Computed values

| Formula | Space group | Case | Method | Remark | Principal ¹⁸³W hyperfine coupling constant (smallest in magnitude) [MHz] | ¹⁸³W A-tensor principal component with the second-largest absolute value [MHz] | ¹⁸³W hyperfine coupling A_zz (principal component with the largest absolute value) [MHz] |
|---|---|---|---|---|---|---|---|
| ordered Hf0.5Zr0.5O2 | Pc, #7 | W–H defect pair (W_Hf–H_i), polar orthorhombic phase, Hf and Zr in alternate (001) planes, charge 0, spin 1/2, about C1 symmetry, nucleus: W with 1 H at 1.65 Å and 7 O at 2.05 to 2.22 Å, part of the defect and with the most spin | HSE06 | transition-metal guests' couplings missed their lab check; much of the isotropic part may be the PAW potential's error; the PAW potential made test molecules' isotropic parts too large; the orbital term is left out, and may be large; the isotropic part lacks core polarization; in a test radical the isotropic part was over 25% off the all-electron value | -172 | -190 | -284 |